{"formula": "Fe₂TiO₅", "sg": "No. 36", "case": "elements: metals", "xc": "r2SCAN+U", "formation energy of the most stable exchange antisite pair [eV]": 0.09}
{"formula": "(0001)-oriented Y₂Th₃Sn₃ surface", "sg": "No. 193", "xc": "DFT (r2SCAN)", "adsorption energy of the undissociated CH₄ molecule with the r²SCAN meta-GGA [eV]": -0.31}
{"formula": "Pt₄Bi₃Sb₅", "sg": "No. 146", "xc": "DFT-PBEsol", "formation energy from the elements [eV atom⁻¹]": -0.4}
{"formula": "Ga₂Si₂O₇", "sg": "No. 2", "case": "without spin polarization", "xc": "hybrid DFT (HSE06)", "calculated Eg (direct) [eV]": 6.01, "ρ [g/cm^3]": 4.19}
{"formula": "MoCoP", "sg": "No. 189", "xc": "DFT (r2SCAN)", "formation energy from the elements [eV atom⁻¹]": -0.6}
{"formula": "(001)-oriented Ba₄P₂S surface", "sg": "No. 62", "xc": "r2SCAN+rVV10", "specific surface energy [J/m²]": 0.5}
{"formula": "ordered Mg₀.₂₅Hg₀.₇₅S", "sg": "No. 121", "xc": "DFT (r2SCAN)", "volume [Å^3/atom]": 25}
{"formula": "In2AlP3", "sg": "Imm2", "xc": "DD-RSH-CAM with spin-orbit coupling", "calculated DD-RSH-CAM Eg(min. direct) − Eg(fundamental) [eV]": 0.00}
{"formula": "K₂PdSi₅S₁₂", "sg": "No. 12", "xc": "hybrid DFT (HSE06)", "calculated energy gap [eV]": 2.6}
{"formula": "(101)-oriented CoN₂ surface", "sg": "No. 58", "case": "slab: large", "xc": "DFT (r2SCAN)", "*OH adsorption energy ΔE from r2SCAN [eV]": 0.39, "*H₂O adsorption energy ΔE from r2SCAN [eV]": -0.57, "ΔEad(OH) − ΔEad(H₂O) from DFT with r²SCAN [eV]": 0.96}
{"formula": "PaCo2Ga", "sg": "Fm-3m", "xc": "DFT (r2SCAN)", "modulus of elasticity in shear [GPa]": 53, "elastic modulus (E) [GPa]": 142}
{"formula": "NaPt", "sg": "P-6m2", "xc": "DFT (r2SCAN)", "formation energy from the elements [eV atom⁻¹]": -0.2}